Computed values

Within GGA-PBEsol, orthorhombic InTlKBr3 (space group Imm2) is found to have a mean atomic volume of 35 Å³/atom.